At the r2SCAN meta-GGA level, InIr<sub>2</sub>La<sub>3</sub>Mg<sub>3</sub> in P-62m shows an asymmetry parameter of the electric field gradient at La of 0.11.
At the r²SCAN+rVV10 level, MgGeN<sub>2</sub>(100) covered by ZrSi<sub>2</sub>(010) shows an interface dipole of 1.03 eV.
At the r²SCAN+SOC level, F<sub>6</sub>MnPbZn in P-31c shows a m<sub>orb</sub>(Mn) for M ∥ c of 0.002 μ_B and a Mn orbital moment for magnetization along [1 −1 0] of 0.002 μ_B.
According to r²SCAN+rVV10 with HSE06 band edges, Mn<sub>Al</sub> in chalcopyrite AgAlTe<sub>2</sub> (growth conditions most conducive to defect formation) (remark: further charges may be stable) has a defect formation energy at mid-gap of -0.03 eV.
At the r2SCAN meta-GGA level, osmium-189 Mössbauer spectra of Li<sub>6</sub>N<sub>4</sub>Os in P4<sub>2</sub>/nmc shows an e²qQ for Os of 20.35 mm/s, a V<sub>zz</sub> at the Os nucleus of 28.6 ×10²¹ V/m² and an asymmetry parameter of the electric field gradient at Os of 0.00.
At the r²SCAN+rVV10 level, Pnma SrHfO3(001) on P-4m2 HgCdTe2(100) [zincblende (110)] shows a separation work of 0.49 J m-2.
According to HSE06+SOC, Heusler LiAg2In in Fm-3m has an intrinsic carrier concentration n<sub>i</sub> at T = 300 K of 1.1e+22 cm⁻³, an intrinsic carrier concentration n<sub>i</sub> at T = 600 K of 1.1e+22 cm⁻³ and an intrinsic carrier concentration n<sub>i</sub> at T = 900 K of 1.1e+22 cm⁻³.
At the r²SCAN+rVV10 shifted to the HSE06 gap level, Te<sub>2</sub>W in P-6m2 shows a direct absorption edge (α = 10 μm⁻¹) of 1.96 eV.
At the r²SCAN with HSE06 band edges level, Nb<sub>Zn</sub> in GaInO<sub>4</sub>Zn in R3m (growth conditions most conducive to defect formation) (remark: further charges may be stable) shows an energy of formation for net charge +3 with the electron chemical potential at the VBM of -7.14 eV and an energy of formation for net charge +2 with the electron chemical potential at the VBM of -4.56 eV.
According to r²SCAN+rVV10, NpRb<sub>2</sub>S<sub>4</sub>Sc in P2/m has an avg. Bader vol. (Rb) of 26.9 Å³, an avg. Bader vol. (Sc) of 10.8 Å³, an avg. Bader vol. (Np) of 20.8 Å³ and an avg. Bader vol. (S) of 31.2 Å³.
According to r²SCAN+SOC, HfSiTe in P4/nmm (remark: The undoped crystal's own electrons and holes change the coefficient by 10 μV/K or more up to 10²¹ per cm³ at 300 K, up to 10²¹ at 600 K and up to 10²¹ at 900 K, and the second set's often at heavier doping and lower temperature too. Those values, of which some even have their sign reversed, hang on the overlap, and on giving electrons and holes the same relaxation time. r2SCAN can close a real gap. HSE06 gives these bands no gap) has a Seebeck coefficient S<sub>a</sub> of the undoped material at 300 K of -1 uV/K and a Seebeck coefficient S<sub>a</sub> of the undoped material at 600 K of -3 uV/K.
At the r2SCAN meta-GGA level, the 193Ir Mössbauer spectrum of YZrIr4 in F-43m shows a Mössbauer quadrupole splitting of iridium of -3.38 mm/s, a V<sub>zz</sub> at the Ir nucleus of -21.9 ×10²¹ V/m² and an asymmetry parameter of the electric field gradient at Ir of 0.00.
At the r²SCAN+SOC level, LaMn<sub>2</sub>Si<sub>2</sub>Y in P4mm shows a m<sub>orb</sub>(Mn) for M ∥ c of 0.002 μ_B and a m<sub>orb</sub>(Mn) for M ∥ a of 0.007 μ_B.
At the r²SCAN+SOC level, ordered Ni<sub>3</sub>Ga<sub>0.75</sub>Al<sub>0.25</sub> in P4/mmm shows an anisotropy constant K of -0.0026 MJ/m³ and a magnetocrystalline anisotropy energy of -0.0002 meV per magnetic atom.
At the r²SCAN+SOC level, CoPd<sub>2</sub>Pt in P4mm shows an anisotropy constant K of 3.07 MJ/m³, a magnetocrystalline anisotropy energy of 1.1 meV per magnetic atom, a magnetic anisotropy field H<sub>K</sub> of 12 T, a hardness parameter κ of 3.14 and an upper limit of the energy product of 78 kJ/m³.
According to r²SCAN with HSE06 band edges, N<sub>O</sub> in monoclinic HfO<sub>2</sub> (4e site at (0.43, 0.17, 0.66), most favorable growth conditions for the defect) has an energy of formation for net charge +3 with the electron chemical potential at the VBM of -1.96 eV, an energy of formation for net charge +2 with the electron chemical potential at the VBM of -0.86 eV, an energy of formation for net charge 0 with the electron chemical potential at the VBM of 2.42 eV and an energy of formation for net charge -1 with the electron chemical potential at the VBM of 4.52 eV.
According to r2SCAN meta-GGA, ZrPt2Zn2 in I4/mmm has a V<sub>zz</sub> at the Pt nucleus of -34.0 ×10²¹ V/m² and an asymmetry parameter of the electric field gradient at Pt of 0.00.
According to HSE06+SOC, CaNPSr<sub>2</sub> in P4/mmm has a S<sub>undoped</sub>(600 K) with DOS scattering of -735 uV/K and a S<sub>undoped</sub>(900 K) with DOS scattering of -504 uV/K.
According to r²SCAN+SOC, Co<sub>5</sub>Ni<sub>4</sub>Pt<sub>4</sub> in I4/m has a m<sub>orb</sub>(Ni) for M ∥ c of 0.039 μ_B, a m<sub>orb</sub>(Pt) for M ∥ c of 0.098 μ_B, a m<sub>orb</sub>(Ni) for M ∥ a of 0.045 μ_B and a m<sub>orb</sub>(Pt) for M ∥ a of 0.093 μ_B.
At the r²SCAN+SOC level, CoGeNi<sub>2</sub> in P4/mmm shows an anisotropy constant K of 0.49 MJ/m³ and a magnetocrystalline anisotropy energy of 0.14 meV per magnetic atom.
At the r2SCAN meta-GGA level, AgAuSn<sub>2</sub>Sr in I-4m2 shows a V<sub>zz</sub> at the Au nucleus of -2.76 ×10²¹ V/m², an asymmetry parameter of the electric field gradient at Au of 0.00, an Au quadrupolar coupling magnitude of 36.5 MHz and a highest ν<sub>NQR</sub>(Au) of 18.2 MHz.
According to HSE06 hybrid DFT, the (V<sub>O</sub>–Sn<sub>Ga</sub>) defect complex in β-Ga<sub>2</sub>O<sub>3</sub> (remark: Sn_Ga–v_O(+3) is lower with its parts further apart; Sn_Ga–v_O(+2) is lower with its parts further apart) has a metastable transition level ε(3+/2+) measured from the VBM of 2.58 eV and a metastable transition level ε(3+/2+) measured down from the CBM of 1.62 eV.
According to r2SCAN meta-GGA, Fe<sub>2</sub>IrSi in Immm has a V<sub>zz</sub> at the Ir nucleus of -11.0 ×10²¹ V/m², an asymmetry parameter of the electric field gradient at Ir of 0.79, an Ir quadrupolar coupling magnitude of 217 MHz and a highest ν<sub>NQR</sub>(Ir) of 119 MHz.
According to r²SCAN with HSE06 band edges, Cl<sub>O</sub> in ordered Zr<sub>0.75</sub>Ti<sub>0.25</sub>O<sub>2</sub> in I-42m (Wyckoff position 8i (0.22, 0.22, 0.41), at the chemical potential limit that most favours the defect) (remark: further charges may be stable) has a defect formation energy at mid-gap of 0.72 eV.